r2SCAN run on CsCl-type CoSi (Pm-3m) finished: net magnetization = 0.46 Bohr magnetons per atom
r²SCANh run on NaMnO2 (P-1) finished: net magnetization = 0.00 Bohr magnetons per atom
PBEsol run on LiVNBr (P-6m2), at 6 GPa finished: net magnetization = 0.09 Bohr magnetons per atom
WC run on Sn2HfRuO6 (Fm-3m) finished: net magnetization = 0.20 Bohr magnetons per atom